{"formula": "Ag2HgGeSeS3", "sg": "#8", "case": "(001) face", "xc": "DFT (r2SCAN)", "remark": "may be polar", "surface energy [J/m²]": 0.9}